Calculated properties

crystal	space group	system	functional	remark	result
amorphous SiO2 surface at a coverage of 4.1 OH per nm²	-	surface O atom (bonded to Si; accepting an H bond from N, accepting an H bond from O; 0.1 Å below the adsorbate-free surface's top heavy atom) beside reacted HNEt2 (turned into C4H12N (with H from the slab, with no bond to the surface)), adsorbed at a surface density of 0.69 × 10¹⁴ per cm²	r2SCAN+rVV10	one small patch, and a learned potential made the glass; the surface is metastable, as it has a lower form; other products may be lower	bond distance R(O–Si) 1.58 Å; H-bond distance as acceptor, measured to the H on the donor O 1.39 Å; H-bond distance as acceptor, measured to the H on the donor N 1.54 Å
Ge–Si bond oxidation by peracetic acid in water (GeH(GeH3)2–SiH3 cluster model of SiGe)	-	one-step oxidation, [etchant] = 1 M, 3 extra explicit H2O	ωB97M-V/SMD//B3LYP-D4	this method missed its lab check	ΔE_el(separated reactants → reactant complex) -35.5 kJ/mol; electronic energy of the transition state relative to the separated reactants (Ge-O forms, Si-O forms, Ge-Si breaks, O-O breaks and 4 H transfers) 55.6 kJ/mol; electronic energy of the post-reaction complex with respect to the separated reactants -460.2 kJ/mol
hydroxylated monoclinic ZrO2(-111) with 4.5 bridging OH per nm² and atomic Br adsorbed	-	adsorbate surface density 0.75 × 10¹⁸ m⁻²	ωB97M-V//r2SCAN+rVV10	not checked against measurements	binding energy to the surface (negative if bound) -0.81 eV; adsorption energy E_ads, with ½ E(Br2) as the adsorbate reference 0.21 eV
bare amorphous HfO2 surface	-	butanethiol adsorbed, 1.19 nm² slab cell, gas phase at 10 Pa	transition-state theory on rev-vdW-DF2//r2SCAN+rVV10	this method missed its lab check on desorption; one patch of a glass that a learned potential made	log₁₀ of the equilibrium fractional surface coverage of the undissociated molecule at 250 °C, reactions excluded -0.7
a-Si3N4 surface bearing 4.3 NH2 groups and 4.3 NH groups per nm²	-	reaction [C6H4N3]* + Hf(NMe2)4 → NMe2* + [C6H4N3]Hf(NMe2)3 (Hf(NMe2)4 = tetrakis(dimethylamido)hafnium) at a full inhibitor layer of benzotriazole (bound by benzotriazole + NH2* → C6H4N3* + NH3; 3.4 per nm²), simulation cell cross-section 1.16 nm²	ωB97M-V//r2SCAN+rVV10	not checked against measurements; from a constrained structure, not a true saddle; its edge-sharing tetrahedra may be unusually reactive; one patch of a glass that a learned potential made; the slab has a lower form	E_TS − E(separated reactants) 2.12 eV; activation energy E_a referenced to the adsorbed state 2.98 eV
3C-SiC	F-43m	vacancy of C next to interstitial H, 3C polytype, charge 0, spin 1/2, about C2v symmetry, nucleus: Si with 4 C at 1.87 to 1.89 Å, 3.0 Å from the atom with the most spin, mean of 4 alike	HSE06	the isotropic part lacks core polarization	²⁹Si A-tensor principal component of least magnitude -13.3 MHz; ²⁹Si principal hyperfine coupling constant (intermediate in magnitude) -13.6 MHz; largest-magnitude principal value of the ²⁹Si hyperfine tensor -17.2 MHz
Si(111)–Si3N4 interface	-	N atom (bonded to 2 Si at 1.65 to 1.67 Å with an angle of 120°; 0.0 Å from the defect's centre; 0.8 Å into the amorphous Si3N4 from the interface) at an N dangling bond (backed by two Si) (charge -1; 0.8 Å into the amorphous Si3N4 from the interface) in a stack	r2SCAN ΔSCF on HSE06 geometries	atoms' shifts narrowly missed their lab check; one small model of the interface	N 1s core-electron binding energy shift (ΔCEBE), zeroed at the interior average of the amorphous Si3N4 film without the defect -2.85 eV
anatase (titanium(IV) oxide)	-	H interstitial (H_i), under the most favourable growth conditions for the dopant, Δμ_H = -0.71 eV relative to the elemental phase	r2SCAN with HSE06 band edges + a hydrogenic model with r2SCAN's band mass	not checked against measurements	defect formation energy of the 0 charge state for E_F at the valence band edge 1.28 eV
BCl2(ads) → BCl(ads) + Cl(ads) on Ru(0001) at a B precoverage of 23.6 nm⁻²	-	cell cross-section 1.02 nm^2	harmonic transition-state theory on r2SCAN+rVV10//rev-vdW-DF2	the same calculation in rev-vdW-DF2 missed its lab check on clean surfaces' barriers; the layer has a lower arrangement that the search missed; the barrier may be too high, as the path starts above the reactants' lowest state; the surface itself rearranges; the layer rearranges into a lower form than its reference; the search may have missed a lower arrangement of the layer	200 °C forward rate constant, log10(k/s⁻¹) 6.1; 300 °C forward rate constant, log10(k/s⁻¹) 7.2; 400 °C forward rate constant, log10(k/s⁻¹) 8.0
a-InGaZnO4 (low density, 5.24 g/cc)	-	O atom (neighbours Ga at 1.84 Å (which has 4 O), Ga at 1.96 Å (5 O), In at 2.11 Å (5 O); 2.43 Å from the defect) at an O vacancy (charge +2; the missing O was bonded to 1 In, 1 Ga and 1 Zn; nearest metals In at 2.5 Å, Zn at 2.7 Å, Ga at 2.8 Å, Zn at 3.0 Å and In at 3.1 Å)	r²SCAN	such values missed their lab check; a learned potential made the glass	¹⁷O quadrupolar coupling constant C_Q 2.92 MHz; asymmetry parameter of the nuclear quadrupole interaction 0.20
(10-10)-plane 180° domain wall of wz-Al0.500Sc0.250Y0.250N	-	zigzag inversion domain boundary (IDB*), single random configuration of 216 sites	r2SCAN+rVV10	-	avg. Al bond length, mid-domain 1.935 Å; avg. Sc bond length, mid-domain 2.109 Å; avg. Y bond length, mid-domain 2.277 Å; mean Al bond length at the domain wall 1.930 Å; mean Sc bond length at the domain wall 2.119 Å; mean Y bond length at the domain wall 2.268 Å
RhBi3 intermetallic	Pnma	r²SCAN meta-GGA geometry, axes labelled c, a, b from longest to shortest	LAK	without dispersion, so weakly bound layers or chains may lie too far apart	ρλ along the a axis at constant λ 33.5 ×10⁻¹⁶ Ω m²; ρλ along the b axis at constant λ 15.5 ×10⁻¹⁶ Ω m²; ρλ along the c axis at constant λ 28.9 ×10⁻¹⁶ Ω m²; constant-mean-free-path ρλ (harmonic mean over the three principal axes) 23.2 ×10⁻¹⁶ Ω m²